Simulation summary

## TiNi6Al (P4/mmm)
WC results
electronic density of states near the Fermi level (within about 0.4 eV): 0.793 states/eV per atom

## hexagonal platinum silicide (Pt₂Si₃) (#194), Co-on-Si substitution (4-fold site), 1 in every 18 substituted
r²SCAN+rVV10 results
electronic density of states near the Fermi level (within about 0.4 eV): 0.331 states/eV per atom

## Ca3Pd9B2Ge (P-3), Sc substituting for Ca (12-fold site), 1 in 9
hybrid DFT (HSE06) results
electronic density of states near the Fermi level (within about 0.4 eV): 0.277 states/eV per atom

## cubic Ni-Cu-Al compound NiCuAl₂ (#225), Au-on-Cu substitution, 1 in every 8 substituted
DFT (r2SCAN) results
electronic density of states near the Fermi level (within about 0.4 eV): 0.227 states/eV per atom

## RuNiGaAl (Pmmm), neutral Ga vacancy, 32-atom cell
vdW-DF3-opt1 results
electronic density of states near the Fermi level (within about 0.4 eV): 0.272 states/eV per atom

## trigonal tantalum tungsten germanide (TaWGe) (#157), Ti-on-Ta substitution, 1 in every 9 substituted
r²SCAN+SOC results
electronic density of states near the Fermi level (within about 0.4 eV): 0.425 states/eV per atom

## tetragonal UAsS (#139), neutral vacancy on the S sublattice, cell size N_atoms = 30
DFT (PBEsol) results
electronic density of states near the Fermi level (within about 0.4 eV): 1.802 states/eV per atom
electron spin polarization in an energy window around EF: 67.81 %
maximum spin magnetic moment on a single atom: 1.903 μB

## tetragonal iron manganese tin nitride (Fe₂MnSnN) (#123)
DFT (LDA) results
remark: doubtful
electronic density of states near the Fermi level (within about 0.4 eV): 1.150 states/eV per atom

## tetragonal titanium vanadium carbide (Ti₂VC₃) (#139), N-on-C substitution (next to 5 Ti and 1 V), dopant: N, 16.7%
rVV10 results
electronic density of states near the Fermi level (within about 0.4 eV): 0.411 states/eV per atom

## monoclinic Y-Zn-Al compound Y₃Zn₉Al₂ (#12), Ge-on-Al substitution, 1 in every 4 substituted
hybrid DFT (HSE06) results
electronic density of states near the Fermi level (within about 0.4 eV): 0.360 states/eV per atom

## CoAgCu (P2/m)
DFT (r2SCAN) results
electronic density of states near the Fermi level (within about 0.4 eV): 0.534 states/eV per atom
electron spin polarization in an energy window around EF: -48.73 %
maximum spin magnetic moment on a single atom: 2.057 μB

## trigonal Co-Ga-Sn compound Co₂Ga₂Sn (#164), Si-on-Ga substitution, dopant: Si, 25%
DFT (PBEsol) results
electronic density of states near the Fermi level (within about 0.4 eV): 0.598 states/eV per atom

## HfTa4Si3 (I4/mcm)
TM results
electronic density of states near the Fermi level (within about 0.4 eV): 0.586 states/eV per atom

## trigonal hafnium gallium nitride (Hf₆Ga₂N) (#164)
DFT (r2SCAN) results
electronic density of states near the Fermi level (within about 0.4 eV): 0.731 states/eV per atom

## monoclinic yttrium zinc silicide (Y₂Zn₅Si) (#11), Al-on-Zn substitution (3-fold site), 1 in every 20 substituted
r²SCAN+SOC results
electronic density of states near the Fermi level (within about 0.4 eV): 0.308 states/eV per atom

## monoclinic tin antimonide (Sn₃Sb₄) (#12), Bi-on-Sn substitution (site 1 of 3), 1 in every 18 substituted
optB88-vdW results
electronic density of states near the Fermi level (within about 0.4 eV): 0.418 states/eV per atom

## rhombohedral NiGaSnSiO₆ (#146)
DFT (LDA) results
electronic density of states near the Fermi level (within about 0.4 eV): 0.346 states/eV per atom
electron spin polarization in an energy window around EF: -51.05 %
maximum spin magnetic moment on a single atom: 1.436 μB

## D019 WCo3 (P63/mmc), Mo substituting for Co, 1 in 18
r²SCAN+rVV10 results
electronic density of states near the Fermi level (within about 0.4 eV): 0.667 states/eV per atom
electron spin polarization in an energy window around EF: -11.57 %
total magnetic moment per cell: 10.19 μB
maximum spin magnetic moment on a single atom: 1.025 μB

## cubic Hf-Ir-Zn compound HfIr₂Zn (#225)
mBEEF results
remark: doubtful
electronic density of states near the Fermi level (within about 0.4 eV): 0.166 states/eV per atom

## cubic Sc-Ir-Al compound Sc₂IrAl (#225)
TASK results
electronic density of states near the Fermi level (within about 0.4 eV): 0.291 states/eV per atom

## orthorhombic ordered Ta₀.₅Nb₀.₅Au₂ (#65)
r²SCAN+SOC results
electronic density of states near the Fermi level (within about 0.4 eV): 0.309 states/eV per atom
ΔH_mix relative to NbAu₂ (P6/mmm) and TaAu₂ (P6/mmm): -3.211 meV per atom

## tetragonal V-Pt-Pd compound VPt₁₂Pd₃ (#123), Fe-on-Pt substitution (site 2 of 5), dopant: Fe, 4.17%
DFT (PBEsol) results
remark: doubtful
electronic density of states near the Fermi level (within about 0.4 eV): 1.267 states/eV per atom

## cubic Ti-Cu-Al compound TiCu₂Al (#225), Si-on-Al substitution, 1 in every 8 substituted
DFT (LDA) results
electronic density of states near the Fermi level (within about 0.4 eV): 0.498 states/eV per atom

## Sr8Pd5Au (I-4), neutral Sr vacancy (next to 3 Pd), 28-atom cell
rev-vdW-DF2 results
electronic density of states near the Fermi level (within about 0.4 eV): 0.438 states/eV per atom